Compound & Space group & Case & Theory & Calculated band gap [eV] \\
\hline
ZrMnIr & #74 & - & PBEsol+DMFT & 0.0 \\
Ba3CaS4 & #123 & using the Ba3CaSe4 cell parameters & hybrid DFT (HSE06) & 3.2 \\